Calculated properties

HISS gives the (Sn_Hf–Ta_Hf) defect complex in monoclinic HfO2 (total spin moment of 1 μB in the -2 charge state and 2 μB in the -3 charge state) (remark: the pair isn't bound at some charges; the host also self-traps holes; such values missed their lab check) an Eem for hole capture at q = -3 (vertical, if radiative) of 5.32 eV. DD-r2SCAN predicts that Sc on Al's site next to a vacancy of Al in wurtzite AlN (P63mc) (net spin 2 μB at charge -1 and 1 μB at charge -2) (remark: such values missed their lab check) has a vertical emission energy for radiative electron capture at charge state -1 of 2.84 eV, a vertical optical transition energy for electron ionization at q = -2 of 4.51 eV, an Eem for hole capture at q = -2 (vertical, if radiative) of 2.14 eV and a vertical optical ionization energy, hole to the valence band, initial charge state -1 of 3.81 eV. HISS gives the (V_O–V_Zr) defect complex in HfZrO4 (hafnium zirconium oxide) (Pc, no. 7) (O site, CN = 2 Hf + 1 Zr, ⟨d⟩ = 2.11 Å, M = 1 μB (q = +1) and 0 μB (q = 0), metastable geometry for q = 0) (remark: such values missed their lab check) a vertical emission energy for radiative electron capture at charge state +1 of 2.69 eV and a vertical optical transition energy for electron ionization at q = 0 of 6.08 eV. r2SCAN predicts that a W_Al center in alpha-Al2O3 (R-3c, no. 167) (total spin moment of 2 μB in the +1 charge state and 3 μB in the 0 charge state) (remark: a lower state was found; such energies were too low in their lab check) has a vertical emission energy for radiative electron capture at charge state +1 of 2.50 eV, a vertical optical transition energy for electron ionization at q = 0 of 4.65 eV, an Eem for hole capture at q = 0 (vertical, if radiative) of 2.50 eV and a vertical optical ionization energy, hole to the valence band, initial charge state +1 of 4.65 eV. r2SCAN predicts that the (As_N–B_Ga) defect complex in GaN (gallium nitride) (total spin moment of 0 μB in the +2 charge state and 1 μB in the +1 charge state) (remark: one charge would lose its carrier to a band; such energies were too low in their lab check) has a vertical emission energy for radiative electron capture at charge state +2 of 0.71 eV and a vertical optical ionization energy, hole to the valence band, initial charge state +2 of 1.65 eV. DD-r2SCAN predicts that the (Al_Si–C_i) defect complex in Si (spin magnetic moments of 1 and 0 μB in charge states 0 and -1, respectively, metastable in charge state -1) (remark: such values missed their lab check) has a vertical emission energy for radiative electron capture at charge state 0 of 0.15 eV, a vertical optical transition energy for electron ionization at q = -1 of 0.33 eV, an Eem for hole capture at q = -1 (vertical, if radiative) of 0.81 eV and a vertical optical ionization energy, hole to the valence band, initial charge state 0 of 1.00 eV. HISS predicts that P on Si's site next to a vacancy of Si in 4H-SiC (P63mc) (on the hexagonal site of Si and the quasi-cubic site of Si, net spin 2 μB at charge +1 and 3 μB at charge 0, in a metastable form at charge +1) (remark: the same atoms are lower as another defect; may be a broken-symmetry spin state; the spin is unsure; such values missed their lab check) has a vertical emission energy for radiative electron capture at charge state +1 of 2.17 eV, a vertical optical transition energy for electron ionization at q = 0 of 2.89 eV, an Eem for hole capture at q = 0 (vertical, if radiative) of 0.80 eV and a vertical optical ionization energy, hole to the valence band, initial charge state +1 of 1.51 eV. DD-r2SCAN gives B on Si's site next to a vacancy of N in beta-Si3N4 (P63/m) (on the N site with 3 Si neighbours at a mean 1.73 Å, net spin 0 μB at charge +2 and 1 μB at charge +1) (remark: one charge is never the lowest (negative U); such values missed their lab check) a vertical emission energy for radiative electron capture at charge state +2 of 2.60 eV, a vertical optical transition energy for electron ionization at q = +1 of 6.84 eV, an Eem for hole capture at q = +1 (vertical, if radiative) of 0.11 eV and a vertical optical ionization energy, hole to the valence band, initial charge state +2 of 4.35 eV. HSE06 predicts that the (Ti_Ga–V_O) defect complex in β-Ga2O3 (Ga site: 6-fold O coordination, mean distance 2.00 Å, O site: 4-fold Ga coordination, mean distance 2.01 Å, net moment 1 μB (q = +2) and 0 μB (q = +1), metastable geometry for q = +1) (remark: one charge is never the lowest (negative U); it has rearranged away from the named sites; the pair isn't bound at some charges; the host also self-traps holes; such energies were too low in their lab check) has an Eem for hole capture at q = +1 (vertical, if radiative) of 1.24 eV. HISS gives a Cr_La center in hexagonal La2O3 (total spin moment of 0 μB in the +3 charge state and 1 μB in the +2 charge state) (remark: a lower electronic state was found; such values missed their lab check) a vertical emission energy for radiative electron capture at charge state +3 of 3.69 eV.